Simulation summary

| Compound | Symmetry | System | Functional | Remark | Result |
|---|---|---|---|---|---|
| (001) B1 strontium monosulfide surface | - | 9.0 Å thick | DFT-r2SCAN | - | γ<sub>surf</sub> 0.46 J/m² |
| Ga3MnY2 | P63/mmc | - | PET-OMat-S (machine-learned potential) | - | Hill-averaged shear modulus G<sub>H</sub> 45.13 GPa; aggregate Young's modulus Y (VRH) 111.2 GPa; C<sub>11</sub> 127.5 GPa; C<sub>12</sub> 41.42 GPa; C<sub>13</sub> 36.88 GPa; C<sub>33</sub> 136.0 GPa |
| Nb2W8Mo | C2/m | - | DFT-PBEsol | - | bulk elastic modulus 291 GPa |
| PtBaP<sub>2</sub> | P2/m | V<sub>P</sub><sup>0</sup> defect, 32 atoms per supercell, pure elements as reference | PET-MAD-S 1.6 (machine-learned potential) | - | energy of formation 1.96 eV |
| KInO2 | R-3m | Zn substituting for In, 1 in 7 | PBEsol+D3(BJ) | - | M<sub>tot</sub> per cell 1 Bohr magnetons; maximum local spin moment 0.124 Bohr magnetons |
| NiCo<sub>3</sub>B<sub>4</sub> | Pm | - | RPA@r2SCAN | - | formation energy -0.23 eV atom⁻¹ |
| Bi<sub>3</sub>TeS<sub>2</sub> | P-3m1 | P<sub>S</sub> defect (6-fold site), site fraction 1/12 | r2SCAN+rVV10 | - | theoretical E<sub>gap</sub> (HOMO-LUMO) 0.000 eV |
| MoTa<sub>5</sub> | P-3m1 | - | PET-OMat-S (machine-learned potential) | - | bulk elastic modulus 194 GPa |
| La6Sb2AsTe3 | P-1 | K substituting for La (next to 2 As, 1 Sb and 3 Te), 1 in 18 | DFT-r2SCAN | - | a-axis lattice constant 4.583 angstrom; b-axis lattice constant 9.202 angstrom; unit-cell edge length c 10.28 angstrom; average distance from the dopant site to its 6 nearest neighbors 3.357 angstrom; volume change per atom 0.992 % |
| MgTiF<sub>6</sub> (magnesium fluorotitanate) | R-3 | Bi<sub>Mg</sub> defect, site fraction 1/4 | LDA+U | - | M<sub>tot</sub> per cell 1 Bohr magnetons; maximum local spin moment 0.318 Bohr magnetons |
| InSc<sub>3</sub>O | R-3m | S<sub>O</sub> defect, site fraction 1/7 | DFT (LDA) | - | average DOS within approximately ±0.4 eV of the Fermi level 0.716 states/eV per atom |
| Ag3CuIn3 | P63/mmc | - | PET-OMAD-S (machine-learned potential) | - | minimum optical phonon frequency ω<sub>min</sub> at the Γ point (imaginary modes negative) -26.00 cm-1 |
| Ba5Pt2In | Fmmm | Ge substituting for In, 1 in 4 | r2SCAN-L | - | average DOS within approximately ±0.4 eV of the Fermi level 0.726 states/eV per atom |
| SbSeCl | R-3m | - | HSE06+D3 | - | m<sub>e</sub>* 0.26 m₀ |
| Mg2YPd4Al | R-3m | (11-20) surface, 6.8 Å film | DFT-PBEsol | - | γ<sub>surf</sub> 1.21 J/m² |
| (010) Mo<sub>6</sub>TaTi<sub>2</sub> surface | C2/m | 6.6 Å thick | rMS-RPBEl | doubtful: it includes the strain energy of another functional's geometry | γ<sub>surf</sub> 2.94 J/m² |
| ordered HfTa<sub>0.5</sub>Nb<sub>0.5</sub>C<sub>2</sub> | I4/mmm | - | r2SCAN+SOC | - | average DOS within approximately ±0.4 eV of the Fermi level 0.262 states/eV per atom |
| ordered In<sub>0.625</sub>Ga<sub>0.25</sub>Al<sub>0.125</sub>N | P3m1 | Hg<sub>In</sub> defect (site 1 of 5), site fraction 1/20 | r2SCAN+SOC | - | theoretical maximum bandgap in the neighbourhood of the Fermi energy 0.336 eV; theoretical E<sub>gap</sub> (HOMO-LUMO) 0.000 eV |
| PtFeHf<sub>4</sub> | P4/mcc | O<sub>i</sub><sup>0</sup> defect, 24 atoms per supercell, pure elements as reference | vdW-DF2 | doubtful: it includes the strain energy of another functional's geometry | energy of formation -4.38 eV |
| Ga<sub>3</sub>PtMg<sub>3</sub>Ge<sub>2</sub> | P-62m | - | DFT-HSE06 | - | formation energy -0.41 eV atom⁻¹ |
| Sn<sub>2</sub>ZrS<sub>2</sub>Se<sub>4</sub> | Cm | free-standing 2D crystal, 1L | HSE06+D3 | - | theoretical smallest direct gap 1.732 eV |
| AlIn2Ga3As2Sb4 | C222 | - | DFT-HSE06 | - | atomic volume 23.1 Å3/atom |
| (11-20) ordered Ba<sub>0.5</sub>Sr<sub>0.5</sub>Te surface | R3m | 11.7 Å thick | HISS | - | theoretical smallest direct gap 2.815 eV |
| (100) SrBaSi surface | Pnma | 4.2 Å thick | r2SCAN+SOC | - | electron affinity (EA) 1.84 eV |